DFT results

Task: estimate the ωB97M-V without VV10//ωB97X-D3(BJ) result for gaseous AlMe2(nPr) (name: dimethyl(propyl)aluminium).
Answer: dipole moment μ 0.21 D

Task: estimate the ωB97M-V/C-PCM//B3LYP-D4 result for the SiF3-NHSiH3 + H2O reaction in aqueous solution (Si–N cleavage, silicon nitride cluster model) (3 additional explicit water molecules, pure water, associative mechanism) (remark: this method missed its lab check).
Answer: ΔGRC relative to isolated reactants (T = 25 °C) 21.9 kJ/mol, Gibbs energy of activation Δ‡G for TS1 measured from the isolated reactants (formation of the Si-O bond, 25 °C) 31.2 kJ/mol, relative free energy ΔG of the adduct IM1 at 25 °C (separated reactants taken as zero) 10.9 kJ/mol, Gibbs free energy of the second intermediate (adduct) relative to the separated reactants at 25 °C 25.1 kJ/mol, Gibbs free energy of TS3 (H transfer) relative to the separated reactants at 25 °C 23.1 kJ/mol and ΔG(INT3, adduct) vs. separated reactants at 25 °C -15.3 kJ/mol

Task: estimate the r²SCAN+rVV10 result for the reaction Si-Si + NH3 → Si-NH2 + H-Si of one molecule with one Si-Si bond in x = 1.5 composition of a-SiOₓ modeled by Si44O66 (at one 2.34 Å bond picked as typical, with the attacked Si bonded to 2 O and 2 Si, and the leaving Si to 4 Si at angles of 96°, 97° and 104° to the bond) (remark: the glass is a bond-switching model).
Answer: zero-point energy correction to the reaction energy (relative to the free gas and the empty glass) 0.03 eV

Task: estimate the r²SCAN+rVV10 result for ZnEt2 adsorbed on Mo(110), with half a layer of O in threefold hollows (2×1) (undissociated, 0.89 molecules/nm²) (remark: at best metastable, as a reacted form is lower in r2SCAN+rVV10).
Answer: net charge of the adsorbed species by Bader partitioning -0.01 e and change in surface work function due to the adsorbate -0.55 eV

Q: What does PBEsol at r²SCAN's lattice give for Li substituting for In in bixbyite In2O3 (q = -2, point group C2)?
A: The average Li–O bond length over 2 bonds to the defect Li is 2.061 Å.

Q: What does PBE0-D3(BJ)//ωB97X-D3(BJ) give for the gas-phase dissociation TiCl3(NH2) → TiCl3 + NH2 (remark: not checked against measurements)?
A: The BDE(0 K) is 3.28 eV.

Q: What does DFT (PBEsol) give for Cl substituting for Si at the metastable form of the coincidence interface of C54 TiSi2(001) with N-terminated wurtzite AlN(000-1) (solute density one per 0.79 nm², 4:9 coincidence cell, 0.1° rotation, AlN strained by 2.5% and 1.9%, cell setting with a shortest and c longest) (remark: the same calculation in r2SCAN missed its lab check; an idealized interface, with no sites tried inside the AlN; the clean interface may be only metastable; the conductor would break within itself first; includes a transfer of charge that parted faces wouldn't have)?
A: The Rice-Wang change in work of separation per solute atom, solute on the AlN fracture surface (negative if embrittling) is 0.14 eV.

Q: What does LAK on r²SCAN geometries give for an O atom (bonded to 2 In and 2 Ga; 3.64 Å from the defect) at an O vacancy (charge +2; the missing O was bonded to 3 In and 1 Zn; nearest metals In at 2.4 Å, In at 2.4 Å, In at 2.5 Å, Zn at 2.5 Å and Zn at 3.2 Å) in amorphous In-Ga-Zn-O (In:Ga:Zn = 4:1:1) (remark: such values missed their lab check; a learned potential made the glass)?
A: The oxygen-17 quadrupolar coupling C_Q is 3.60 MHz.

Q: What does DFT (PBEsol) give for Al substituting for Si at the (211) twin boundary in C11b MoSi2 (one solute atom per 0.85 nm²) (remark: not checked against measurements)?
A: The Rice-Wang change in work of separation per solute atom, solute at its most stable site on either fracture surface (negative if embrittling) is 0.57 eV.

Q: What does PBE0-D3(BJ) give for the gas-phase reaction WCl5(NH2) → WCl4(NH2) + Cl?
A: The reaction enthalpy for bond cleavage at 298 K is 191.1 kJ/mol and the reaction entropy at 298 K and 1 bar is 141 J/(mol K).

Q: What does transition-state theory on rev-vdW-DF2//r²SCAN+rVV10 give for NH3 adsorbed on a full inhibitor layer of aniline (bound by aniline → C6H6N* + ½ H2; 2.0 per nm²) on W (110), bare (1.48 nm² surface unit cell) (remark: r2SCAN+rVV10 missed its lab check on layers' densities and losses; the reference surface relaxed to a lower form)?
A: The Arrhenius desorption activation energy of the intact molecule at 250 °C is 0.58 eV, the log10(k_des/s⁻¹) for molecular desorption at 150 °C is 9.6, the log10(k_des/s⁻¹) for molecular desorption at 250 °C is 10.9, the log10(k_des/s⁻¹) for molecular desorption at 350 °C is 11.8 and the log10(k_des/s⁻¹) for molecular desorption at 450 °C is 12.4.

Task: estimate the DFT-LDA result for polar orthorhombic (Pca21) ZrO2 with Mn on 6.25% of the cation sites and compensating vacancies on 3.12% of the O sites (zero stress, single Zr30Mn2O62 SQS, homogeneous polarization switching via the tetragonal phase) (remark: the same calculation in r2SCAN+rVV10 missed its lab check; probably an upper bound; real films switch at far lower fields).
Answer: intrinsic coercive field for forward switching, from the steepest slope of the energy path 7.2 MV/cm and theoretical intrinsic coercivity from the steepest slope of the polarization-reversal path, backward 6.0 MV/cm

Task: estimate the transition-state theory on optB88-vdW//r²SCAN+rVV10 result for the reaction Hthd → C11H19O2* + H* (by C-H scission; Hthd = 2,2,6,6-tetramethyl-3,5-heptanedione (enol)) on Ru (0001), bare (surface cell area 1.57 nm², p = 10 Pa) (remark: r2SCAN+rVV10 missed its lab check on sticking probabilities; assumes that the H is carried off).
Answer: lg(r_net / s⁻¹) per site, competing pathways excluded, T = 150 °C 4.3, lg(r_net / s⁻¹) per site, competing pathways excluded, T = 250 °C 4.2, lg(r_net / s⁻¹) per site, competing pathways excluded, T = 350 °C 4.2 and lg(r_net / s⁻¹) per site, competing pathways excluded, T = 450 °C 4.2

Task: estimate the r²SCAN+rVV10 result for a free-standing (100) film of 6 cation layers cut from antipolar orthorhombic (Pbca) ZrO2 (indexed on a 10.1 × 5.3 × 5.1 Å cell, at -1.5% biaxial strain, bare) (remark: not checked against measurements).
Answer: surface energy (mean of both faces, relative to the equally strained crystal) 2.20 J/m^2, E_rel (ref. bulk m-phase, P21/c, at zero strain) 634.7 meV per cation, ΔE_bulk of the parent crystal at the same strain vs. the strain-free m-phase (P21/c) 41.2 meV per cation and magnitude of the vacuum-level offset between the two faces 0.00 eV

Q: What does r2SCAN meta-GGA give for a substitutional H on an O site in amorphous indium gallium oxide (In/Ga = 2/1) (defect charge state +1, H forming bonds of 1.73 Å with Ga and of 2.06 and 2.34 Å with In, minimum H–O separation 2.60 Å) (remark: a learned potential made the glass; this method's wavenumbers just missed their lab check)?
A: The highest harmonic vibrational frequency of H is 1340 cm⁻¹ and the Bader net charge on hydrogen is -0.50 e.

Q: What does RPBE//r²SCAN+rVV10 give for rearranged F-containing amorphous SiO2 after replacement of 4.1 O/nm² with 2 F each (surface unit cell of 1.45 nm²) (remark: a rebuilt layer, which a real surface needn't reach; one patch of a glass that a learned potential made)?
A: The shift of the vacuum level from the unmodified surface, relative to the potential deep in the slab is 0.10 eV.